Calculated properties

Formula; Case; Theory; Remark; Change in Si 2p binding energy on introducing the defect (initial-state model, 2-atom average at 3.7 Å from the defect centre) [eV]; Change in Si 2p binding energy on introducing the defect (initial-state model, 3-atom average at 3.8 Å from the defect centre) [eV]; Defect-induced initial-state ΔEB(Ge 2p) for one atom at a distance of 3.8 Å from the defect center [eV]; Defect-induced initial-state ΔEB(Si 2p) for one atom at a distance of 3.9 Å from the defect center [eV]; Change in Ge 2p binding energy on introducing the defect (initial-state model, 2-atom average at 3.9 Å from the defect centre) [eV]; Defect-induced initial-state ΔEB(Ge 2p) for one atom at a distance of 4.0 Å from the defect center [eV]
fully strained Si0.5Ge0.5 on Si(001); "Ge vacancy (charge -1; spin moment 1 μB; 7.8 Å into the Si0.5Ge0.5 from the interface; nearest its centre are Si at 1.9 Å, Si at 2.0 Å and Ge at 2.0 Å) in a stack"; PBEsol on HSE06 geometries; "atoms' shifts narrowly missed their lab check; one small model of the interface"; -0.14; -0.22; -0.23; -0.34; -0.34; -0.33